Computed values

the reaction HCOOH* → COOH* + H* on Ru(10-15) precovered with 1.2 dmpd per nm², 1.69 nm² cell, dmpd: 2,4-dimethylpentadienyl
functional: RPBE//rev-vdW-DF2
remark: not checked against measurements
reaction energy with each species adsorbed separately: -0.59 eV

OH-terminated m-HfO2(-111) (terminal OH: 2.3 nm⁻², bridging OH: 2.3 nm⁻²), C atom (bonded to 3 H, N and Hf) of intact adsorbed Hf(NEtMe)4, adsorbed at an areal density of 0.76/nm²
functional: HSE06 ΔSCF on r2SCAN+rVV10 geometries
remark: not checked against measurements
C 1s CLS referenced to C bonded to 3 H and N in free Hf(NMeEt)4, average of 4 like atoms: -0.80 eV

surface dissociation step CH3NHCH2* + * → CH3NHCH* + H* on Co/Si-terminated CoSi2(110)
functional: harmonic transition-state theory on optB88-vdW//rev-vdW-DF2
remark: the same calculation in rev-vdW-DF2 missed its lab check on barriers; the barrier may be too low, as DFT didn't follow the whole path
log10 of the rate constant of the forward reaction in s⁻¹ at 200 °C: 1.3
log10 of the rate constant of the forward reaction in s⁻¹ at 300 °C: 3.4
log10 of the rate constant of the forward reaction in s⁻¹ at 400 °C: 4.9
log10(k_rev/s⁻¹) at 300 °C, per site at unit coverages: 6.0

gaseous NiH(dmamp), name: (1-dimethylamino-2-methyl-2-propoxo)hydridonickel
functional: r2SCAN-D4//ωB97X-D3(BJ)
remark: the singlet is spin-contaminated, so the true gap may differ much
E(singlet) − E(triplet): 0.38 eV

HfSiO4 (space group I41/amd), F-Ti pair (F(O)–Ti(Hf)), charge -1, spin 1, about Cs symmetry, nucleus: Hf with 8 O at 2.10 to 2.31 Å, 3.55 Å from the atom with the most spin
functional: DD-PBE0 on HSE06 geometries
Voronoi atomic spin population ρ: 0.004 electrons

3C-SiC, native Si interstitial, 3C phase, defect charge +2, point group Td
functional: HSE06 at r2SCAN's lattice
remark: the ground state's spin is unsure; another spin is lower in r2SCAN
mean separation of the defect's silicon atom from 4 neighbouring carbon atoms: 1.831 Å

In-Zn-O in the amorphous phase (In:Zn at. ratio 1:1), Zn atom (bonded to 3 O; to 4 O without the defect; 1.60 Å from the defect) at an O vacancy with one H 3.4 Å away (charge -1; as H on metal; the missing O was bonded to 3 In and 1 Zn; the metals nearest to the vacant site are Zn at 1.6 Å, In at 1.9 Å, In at 1.9 Å, In at 2.8 Å and In at 3.4 Å)
functional: LAK on r2SCAN geometries
remark: such values missed their lab check; a learned potential made the glass; it may ionize in a larger cell; metals trap two of the electrons, and in HSE06 such forms are almost never as stable as charge +1
⁶⁷Zn quadrupolar coupling constant C_Q: 16.7 MHz

wurtzite AlN (space group P63mc), Co on Al's site, charge 0, spin 2, about Cs symmetry, nucleus: Al with 4 N at 1.88 to 1.90 Å, 3.09 Å from the atom with the most spin
functional: DD-PBE0 on HSE06 geometries
remark: the isotropic part lacks core polarization
a_iso(²⁷Al): 1.53 MHz
²⁷Al dipolar hyperfine coupling b (A∥ = a_iso + 2b): 0.75 MHz

gaseous Rh(allyl)(CO), name: (allyl)(carbonyl)rhodium
functional: binary-encounter-Bethe (BEB) theory on G0W0 levels//ωB97X-D3(BJ)
remark: not checked against measurements
rate coefficient for ionization by electron impact (Maxwell–Boltzmann distribution, k_BT_e = 2 eV): 1.2e-15 m³/s
rate coefficient for ionization by electron impact (Maxwell–Boltzmann distribution, k_BT_e = 3 eV): 6.9e-15 m³/s
rate coefficient for ionization by electron impact (Maxwell–Boltzmann distribution, k_BT_e = 5 eV): 3.4e-14 m³/s
rate coefficient for ionization by electron impact (Maxwell–Boltzmann distribution, k_BT_e = 10 eV): 1.5e-13 m³/s

cubic SrTiO3 (Pm-3m) with F on 2.08% of the O sites (1.0×10²¹ cm⁻³), periodic array of neutral dopants, at the undoped r2SCAN lattice
functional: DFT-r2SCAN
remark: not checked against measurements; forms that distort the whole host were lower
mean linear strain ε_lin if the fixed-cell constraint were released: 0.102 %
ratio of linear lattice strain to dopant concentration, ε/N: 0.97 Å^3
computed lattice-strain contribution to the doping-induced band gap change: -0.007 eV

AlH(CH3)2(ads) on (Al,Sc)-terminated Al3Sc(111) with CH3(ads) already present at 8.6 nm⁻², supercell area of 1.16 nm²
functional: rev-vdW-DF2
remark: this method missed its lab check on clean surfaces; an adsorbed state may be short-lived; it binds differently on the clean surface
shift in adsorption energy vs. the clean surface (positive if weaker): 1.05 eV

bare Ni(111), ordered monolayer of the phosphonic acid C11H25O3P (R-PO(OH)2 → RPO3H* + ½ H2, R = undecyl), 3.85 molecules per nm², 1 per cell
functional: BEEF-vdW on rev-vdW-DF2 geometries
remark: this kind of calculation missed its lab check; such changes were mostly too negative
work function shift relative to the uncoated surface: -0.90 eV

Si3N4 on (001) silicon, N atom (bonded to 3 Si at 1.76 to 1.82 Å; 3.6 Å from the defect's centre; 0.3 Å into the amorphous Si3N4 from the interface) at an N vacancy with added H (charge 0; 0.3 Å into the amorphous Si3N4 from the interface) in a stack
functional: r2SCAN ΔSCF on HSE06 geometries
remark: atoms' shifts narrowly missed their lab check; one small model of the interface; atoms move off their sites
N 1s CLS vs. mean BE inside defect-free a-Si3N4: 0.05 eV

Cu(acac)2* → Cu(acac)* + acac* step on θ-phase CuAl2(001), Al-terminated, bearing 2.7 adsorbed C2H5 per nm², 1.83 nm² cell, acac: acetylacetonate
functional: harmonic transition-state theory on rev-vdW-DF2
remark: this method missed its lab check on clean surfaces' barriers; the surface itself rearranges; it may split as it lands; the saddle has no imaginary mode on a rigid slab; an earlier saddle may be higher; may be too fast, as any rise to the separated fragments isn't counted
log10 of the rate constant of the forward reaction in s⁻¹ at 200 °C: 6.9
log10 of the rate constant of the forward reaction in s⁻¹ at 300 °C: 7.9
log10 of the rate constant of the forward reaction in s⁻¹ at 400 °C: 8.6

In-Ga-O in the amorphous phase (In:Ga at. ratio 3:1), H atom (neighbours In at 1.81 Å (which has 5 O), In at 1.92 Å (5 O); nearest O at 2.60 and 2.61 Å; H at 2.06 Å) at an O vacancy holding two H (charge 0; as two H on metals; the missing O was bonded to 4 In; nearest metals In at 2.2 Å, In at 2.2 Å, In at 2.2 Å, In at 2.4 Å and In at 3.7 Å)
functional: HSE06 on r2SCAN geometries
remark: such values missed their lab check, which had only other elements; a learned potential made the glass
NQCC C_Q for ²H: 0.057 MHz
EFG tensor asymmetry: 0.49

ZrSi2 (space group Cmcm), vacancy-assisted Pd migration, substitutional on the Si site, bound to V_Si, lattice parameters c < a < b
functional: PBEsol on r2SCAN geometries
remark: not checked against measurements; activation energies built on it missed their lab check
in-plane migration barrier, (010) plane: 1.46 eV
upper bound on the migration barrier for three-dimensional diffusion: 2.37 eV
maximum saddle-point energy of the dopant-moving jumps, with the lowest dopant–vacancy pair as zero: 1.46 eV